Simulation summary

Formula	Symmetry	System	Method	Remark	Result
Cd$_3$S$_2$Se	Fdd2, no. 43	(010) surface plane, film 18.8 angstroms in thickness	r²SCAN	-	electron affinity 4.52 eV
SnPtS2Se2	C2/m	-	rev-vdW-DF2	-	median of the optical transition energies 2.469 eV; harmonic mean of the directional hole effective masses 0.343 m_0
AuHgS	C2/m	-	GGA-PBEsol	-	average volume per atom 23.9 Å^3/atom
Au$_2$Ca$_3$Sr$_4$	C2/m, no. 12	-	GGA-PBEsol	-	formation energy from the elements -0.37 eV/atom
CGe$_6$Si	R3m, no. 160	(11$\bar{2}$0) surface plane, film 7.6 angstroms in thickness	HSE	-	E$_{vac}$ − E$_{VBM}$ 4.98 eV
Al6PAs5	P-4m2	neutral Al vacancy (site 2 of 3), 48-atom cell, from the pure elements	GGA-PBEsol	doubtful: the cell, or its vacuum, may be too small for this result	E$_f$ 3.47 eV
CoIrZr$_2$	R$\bar{3}$m, no. 166	point defect v$_{\mathrm{Ir}}^{×}$, calculated in a cell of 32 atoms	r²SCAN	-	near-Fermi-level density of states (DOS, window half-width ≈ 0.4 eV) 0.547 states/eV per atom; cell spin magnetic moment 0.000 μB; highest spin magnetic moment among all atomic sites 1.712 μB
tistarite (O$_3$Ti$_2$)	-	-	GGA-PBEsol	-	near-Fermi-level density of states (DOS, window half-width ≈ 0.4 eV) 0.587 states/eV per atom
Al$_2$AuGaLa	-	(100)-oriented film, film thickness ca. 9 Å, Miller indices {100} in the underlying tetragonal lattice, Zn substitution at the outermost Al positions	GGA-PBEsol	-	WF 3.82 eV
Bi$_3$CsMg$_4$	P4/mmm, no. 123	-	HISS	-	computed largest E$_g$ near the Fermi energy 1.251 eV; computed energy separation between the highest filled and lowest empty states 1.251 eV
MnFeCo6Ni6	P-6	-	HSE	-	computed E$_g$ 0.00 eV
BaIn$_5$Ir$_2$	Immm, no. 71	(100) surface plane, film 6.5 angstroms in thickness	HSE	-	near-Fermi-level density of states (DOS, window half-width ≈ 0.2 eV) 0.408 states/eV per atom
AlIn$_3$Sb$_4$	R3m, no. 160	-	HSE	-	computed largest E$_g$ near the Fermi energy 0.727 eV; computed energy separation between the highest filled and lowest empty states 0.727 eV
BPd$_6$SiSr$_2$	R$\bar{3}$m, no. 166	-	SOGGA	-	near-Fermi-level density of states (DOS, window half-width ≈ 0.4 eV) 0.382 states/eV per atom
Cs2KMoBr6	Fm-3m	-	LDA+SOC	-	computed E$_g$ 0.91 eV
ILaNiO$_6$	P312, no. 149	-	CHGNet 0.3.0+D3(BJ) (machine-learned potential)	-	C44 45.77 GPa; ν$_H$ 0.378; isotropic aggregate V$_P$ 5.495 km s⁻¹; transverse elastic wave velocity in the polycrystal 2.434 km s⁻¹; elastic-constant Debye temperature T$_D$ 343.1 K
BiIn$_2$Ti$_5$	I4/mmm, no. 139	-	PET-OMat-S (machine-learned potential)	-	C44 73.79 GPa; ν$_H$ 0.317; isotropic aggregate V$_P$ 4.562 km s⁻¹; transverse elastic wave velocity in the polycrystal 2.363 km s⁻¹; elastic-constant Debye temperature T$_D$ 294.7 K
O$_6$Pb$_2$SnTi	Pmm2, no. 25	-	HSE	-	a 3.993 Å; lattice parameter b 7.924 Å; cell length c 4.180 Å; ρ 8.498 g/cm³; mean nearest-neighbour distance 2.039 Å; mean bond length at the Sn site for 6-fold coordination 2.056 Å
Re$_3$S$_4$TaTe$_4$	R3m, no. 160	point defect Sb$_{\mathrm{S}}$ (next to 3 Re), 1 out of 16	r²SCAN	-	a 7.109 Å; cell length c 18.51 Å; ⟨d$_{NN}$⟩ (dopant site, 3-fold coordination) 2.658 Å; change in cell volume per atom 0.701 %
C54 Ge$_2$Ti	-	-	TPSS	doubtful: it includes the strain energy of another functional's geometry	formation energy from the elements -0.52 eV/atom
MoP$_2$	Cmc2$_1$, no. 36	point defect Cd$_{\mathrm{Mo}}$, 1 out of 12	AM05	doubtful: it includes the strain energy of another functional's geometry	substitutional energy 4.52 eV
GaIn$_7$Se$_4$Te$_4$	Pm, no. 6	-	rVV10	-	formation energy from the elements -0.37 eV/atom
SSeTeZn$_3$	Cc, no. 9	-	GLLB-SC	-	harmonic mean of the directional hole effective masses 0.327 m_0
CSi$_6$V$_{10}$	P$\bar{3}$1m, no. 162	point defect C$_{\mathrm{Si}}^{×}$, 34-atom simulation cell, with respect to the elemental phases	BEEF-vdW	doubtful: it includes the strain energy of another functional's geometry	E$_f$ 1.92 eV
Bi$_3$OSe$_3$	P6$_3$/m, no. 176	point defect Bi$_{\mathrm{Se}}^{×}$, calculated in a cell of 28 atoms	r²SCAN	-	average displacement of first-nearest-neighbor atoms away from the defect site 0.007 Å; maximum displacement of a host atom from its unrelaxed position 0.145 Å
MnPd$_6$PtRh	Cm, no. 8	-	HISS	not the ground state	near-Fermi-level density of states (DOS, window half-width ≈ 0.4 eV) 0.358 states/eV per atom; spin polarisation in the vicinity of the Fermi level -48.74 %; highest spin magnetic moment among all atomic sites 4.444 μB
AuNb$_2$Ta$_3$	Cmmm, no. 65	-	GGA-PBEsol	-	formation energy from the elements -0.07 eV/atom
As$_3$Ga$_5$PSb	R3m, no. 160	point defect Si$_{\mathrm{As}}$ (site 1 of 3), 1 out of 12	GGA-PBEsol	-	substitutional energy 0.83 eV
ScFeSi	P4/nmm	-	GGA-PBEsol	-	computed E$_g$ 0.00 eV
Bi$_5$PtSr$_8$	I$\bar{4}$, no. 82	-	r²SCAN	-	near-Fermi-level density of states (DOS, window half-width ≈ 0.4 eV) 0.539 states/eV per atom
BiK$_3$O$_9$Ta$_2$	P$\bar{3}$m1, no. 164	point defect Hf$_{\mathrm{Ta}}$, 1 out of 4	DD-RSH-CAM	doubtful	cell spin magnetic moment 1 μB
PdPt3Ge2	Pmc21	-	r²SCAN	-	near-Fermi-level density of states (DOS, window half-width ≈ 0.4 eV) 0.190 states/eV per atom